* cubic Cu1 Ga1 Pt1 Ti1 in F-43m: DFT (r2SCAN) electrons per atom (filled shells, Ti 3d) 2.9, band centre from the Fermi level (filled shells, Ti 3d) -2.38 eV, electrons per atom (filled shells, Pt 5d) 8.9, band centre from the Fermi level (filled shells, Pt 5d) -4.30 eV, electrons per atom (filled shells, Cu 3d) 9.7, band centre from the Fermi level (filled shells, Cu 3d) -3.30 eV
* monoclinic Ni1 O6 Pd1 Y2 in P2_1/c: r2SCAN+U net magnetic moment 0.0 μB/atom
* Rb2In2B2P4O16(OH)2 in P-1: r2SCAN shifted to the HSE06 gap refractive index at 589 nm (at 43° from b) 1.60, refractive index at 589 nm (at 31° from c) 1.61, refractive index at 589 nm (at 43° from a) 1.62
* monoclinic Al2 Cl2 Se1 Te1 in Cm: r2SCAN+rVV10 field gradient Vzz (Te) -4.20 ×10²¹ V/m², field gradient's asymmetry (Te) 0.87, field gradient Vzz (Se) -8.18 ×10²¹ V/m², field gradient's asymmetry (Se) 1
* monoclinic F8 Hf1 Zn2 in C2/m: DFT (r2SCAN) elastic constant (C44) 26.7 GPa, elastic constant (C55) 17.4 GPa, elastic constant (C66) 20.0 GPa, elastic constant (C15) -27.4 GPa, elastic constant (C25) -3.6 GPa, elastic constant (C35) -5.7 GPa
* monoclinic Fe5 Li7 O12 in C2: r2SCAN+U hole mass (at 2° from [101]) 4.5 m_e, hole mass (along b) 7.4 m_e, hole mass (at 20° from a) 12 m_e
* cubic In2 Ir1 Rh1 in Fm-3m: DFT (r2SCAN) absorption of a small sphere in water (400 to 700 nm) 17 μm²/μm³, absorption of a small sphere in water (700 to 1350 nm) 7.2 μm²/μm³
* SrLaAgS3 in Cmcm: r2SCAN+rVV10 electrons per atom (filled shells, Ag 4d) 9.8, band centre from the valence band top (filled shells, Ag 4d) -3.68 eV, electrons per atom (filled shells, La 5d) 1.9, electrons per atom (filled shells, La 4f) 0.2, band centre from the valence band top (filled shells, La 4f) -1.20 eV, electrons per atom (filled shells, S 3p) 5.0